Sr₃RuO₆ [No. 12], uniaxial strain ∥ [100]: -1.5%; r2SCAN; longest Sr bond length in the first coordination shell 2.569 angstrom; mean transverse normal strain 0.419 %
SrS3 [Aea2], -2.4% biaxial strain in the (001) plane; HSE06; longest Sr bond length in the first coordination shell 3.594 angstrom; (001) out-of-plane strain 3.365 %
Sr₂GeO₂Te₂ [No. 12], pressure: 3 GPa; HSE06; longest Sr bond length in the first coordination shell 2.544 angstrom; dilatation ΔV/V -5.594 %
SrMoW₅S₈ [No. 1], pressure: 15 GPa; r2SCAN; longest Sr bond length in the first coordination shell 2.909 angstrom; dilatation ΔV/V -14.04 %
Sr₅LaN₄ [No. 12], +0.5% (100) biaxial strain; r2SCAN; longest Sr bond length in the first coordination shell 2.780 angstrom
SrAu2SnSe4 [I222], at 4 GPa; r2SCAN; longest Sr bond length in the first coordination shell 3.133 angstrom; dilatation ΔV/V -10.87 %
SrPb₅Te₆ [No. 12], +1.5% (001) biaxial strain; HSE06; longest Sr bond length in the first coordination shell 3.333 angstrom; (001) out-of-plane strain -1.586 %
SrNiPb₂ [No. 63], pressure: 1.5 GPa; r2SCAN; longest Sr bond length in the first coordination shell 3.844 angstrom; dilatation ΔV/V -2.651 %
Sr₄CrFeO₆ [No. 12], uniaxial strain ∥ [001]: -0.8%; r2SCAN; longest Sr bond length in the first coordination shell 2.643 angstrom; mean transverse normal strain 0.248 %
SrO2 [Pnma], +0.5% biaxial strain in the (010) plane; PBEsol; longest Sr bond length in the first coordination shell 2.545 angstrom; (010) out-of-plane strain -0.195 %
SrCa₂Cr₃Ni₃P₆ [No. 22], pressure: 3 GPa; r2SCAN; longest Sr bond length in the first coordination shell 3.339 angstrom; dilatation ΔV/V -3.829 %
ordered Ba₀.₅Sr₀.₅NiZnGe₂ [No. 21]; r2SCAN; longest Sr bond length in the first coordination shell 3.390 angstrom